Computed values

formula, space group, method, bulk modulus B0 [GPa]
Cu3MnTe4, P-43m, r2SCAN+rVV10, 40